Calculated properties

orthorhombic EuAuSi [Imm2] | r²SCAN | energy of formation: -0.8 eV per atom
Na2RuNbO6 [P21/c] | r2SCAN+rVV10 | energy of formation: -2.1 eV per atom
trigonal FeAu3Cl6 [P-31m] | r2SCAN+U+rVV10 | energy of formation: -0.4 eV per atom
monoclinic RhReO2Cl4 [C2/m] | GGA-PBE | energy of formation: -0.9 eV per atom
Eu2AsI [R-3m] | r2SCAN+rVV10 | energy of formation: -1.7 eV per atom
triclinic NaMn2O4 [P-1] | r2SCAN+U | energy of formation: -2.0 eV per atom
tetragonal HfGa2 [I41/amd] | GGA-PBE | energy of formation: -0.4 eV per atom
PbSe [I4/m] | r²SCAN | energy of formation: -0.6 eV per atom [experimental value: PbSe (Fm-3m): formation enthalpy = -0.5332 eV/atom (298 K)]
ScBe3As3 [P63/mmc] | r2SCAN+rVV10 | energy of formation: -0.6 eV per atom
orthorhombic CrPd [Cmcm] | GGA-PBE | energy of formation: 0.1 eV per atom
trigonal Eu2OCl2 [P-3m1] | GGA-PBE | energy of formation: -2.4 eV per atom
orthorhombic CoGa2 [Cmmm] | GGA-PBE | energy of formation: -0.3 eV per atom
monoclinic ordered Cs0.5Na0.5FeS2 [P21] | r²SCAN | energy of formation: -0.9 eV per atom
rhombohedral LaRe2Ni9 [R-3m] | r²SCAN | energy of formation: 0.0 eV per atom
rhombohedral Ba4Ir3Ge5 [R3] | GGA-PBE | energy of formation: -0.6 eV per atom
tetragonal Ni3Zn [I4/mmm] | r²SCAN | energy of formation: -0.1 eV per atom